TiMoAlC (space group P-3m1, No. 164) by rSCAN -> calculated band gap 0.00 eV
C4H12F4O2Se2Sn2 (space group P-1), at 0.5 GPa by r2SCAN+D3(BJ)-ATM -> electron effective mass 1.49 electron masses